Computed values

ordered Mo0.5W0.5S2, 2D slab, ε_biax = +6% in plane by hybrid DFT (HSE06) -> computed minimum vertical band gap 1.688 eV